A Si atom (in Cl2HOSi; bonded to O and 2 Cl, and to O of the surface) of the adsorbed product of the step O-SiCl3* + H2O → O-SiCl2(OH)* + HCl (earlier: SiCl4 binds at O-H and loses Cl as HCl) on non-crystalline SiO<sub>2</sub> carrying 4.1 OH per nm² of surface (coverage 0.69 per nm²) was studied in r2SCAN+rVV10 (remark: one small patch, and a learned potential made the glass; the surface is metastable, as it has a lower form; the product may have lower forms), where its Si-O bond distance equals 1.60 Å, its smallest bonded Si–Cl distance equals 2.02 Å, its longest Si–Cl bond length equals 2.05 Å, its silicon–oxygen bond distance to the surface equals 1.62 Å and its height z (z = 0 at the top heavy atom of the adsorbate-free surface) equals 0.9 Å.
A surface Si atom (bonded to O and 2 Si, and to O of the adsorbate; 1.4 Å below the adsorbate-free surface's top heavy atom) beside reacted acetylacetone (enol) (inserted into a surface Si-Si bond) on silicon (100) surface (2×1) whose dimers each carry one hydrogen atom and one OH group, with all the groups on the same side of the row (coverage 0.85 per nm²) was studied in r2SCAN+rVV10 (remark: other products may be lower), where its Si-O bond distance equals 1.65 Å, its smallest bonded Si–Si distance equals 2.35 Å, its d<sub>max</sub>(Si–Si) equals 2.36 Å and its d(Si–O_ads) equals 1.65 Å.